the 180° domain wall on (11-20) in wurtzite ZnS, the armchair inversion boundary, at -2% biaxial strain across the polar axis by r2SCAN+rVV10 -> lav(Zn), domain interior 2.306 Å, ⟨d(Zn)⟩ at the DW 2.301 Å, ⟨d(Zn)⟩, saddle point of wall motion 2.292 Å
perovskite-type SrTiO3 co-doped on the Ti sublattice with 1 Zn and 2 Ta per 8 formula units, energetically preferred among sampled configurations, mechanically free, P1 structure by r2SCAN+rVV10 (remark: not checked against measurements; its symmetry isn't settled) -> avg. bond distance for Zn 2.046 Å, minimum bond length around Zn 2.040 Å, Zn effective coordination number 6, maximum Zn displacement from the ideal position 0.01 Å, maximum O displacement from the ideal position 0.33 Å
(31-40)-oriented 180° domain wall in ZnSe with the wurtzite structure, at +3% biaxial strain transverse to the polar axis, IDB* domain wall, kink-to-kink distance 3½ cells, step carried by the kinks already present by r2SCAN+rVV10 -> lav(Zn), domain interior 2.479 Å, ⟨d(Zn)⟩ at the DW 2.481 Å, ⟨d(Zn)⟩, saddle point of wall motion 2.478 Å
the 180° domain wall on (11-20) in wurtzite Zn0.917Cd0.083O, the armchair inversion boundary, one random arrangement of 240 sites by r2SCAN+rVV10 -> lav(Zn), domain interior 1.970 Å, lav(Cd), domain interior 2.165 Å, ⟨d(Zn)⟩ at the DW 1.968 Å, ⟨d(Cd)⟩ at the DW 2.167 Å
the 180° domain wall on (10-10) in wurtzite ZnO, the zigzag inversion boundary IDB* by r2SCAN+rVV10 -> lav(Zn), domain interior 1.967 Å, ⟨d(Zn)⟩ at the DW 1.965 Å, ⟨d(Zn)⟩, saddle point of wall motion 1.959 Å
the 180° domain wall on (10-10) in wurtzite Zn0.833Cd0.167O, the zigzag inversion boundary IDB*, one random arrangement of 216 sites by r2SCAN+rVV10 -> lav(Zn), domain interior 1.972 Å, lav(Cd), domain interior 2.170 Å, ⟨d(Zn)⟩ at the DW 1.970 Å, ⟨d(Cd)⟩ at the DW 2.175 Å
the 180° domain wall on (21-30) in wurtzite Zn0.833Mg0.167O, an IDB* with a kink every 2½ cells, whose step moves those kinks, one random arrangement of 216 sites by r2SCAN+rVV10 -> lav(Zn), domain interior 1.969 Å, lav(Mg), domain interior 1.959 Å, ⟨d(Zn)⟩ at the DW 1.968 Å, ⟨d(Mg)⟩ at the DW 1.956 Å
the 180° domain wall on (11-20) in wurtzite Zn0.750Cd0.250O, the armchair inversion boundary, one random arrangement of 240 sites by r2SCAN+rVV10 -> lav(Zn), domain interior 1.975 Å, lav(Cd), domain interior 2.170 Å, ⟨d(Zn)⟩ at the DW 1.974 Å, ⟨d(Cd)⟩ at the DW 2.170 Å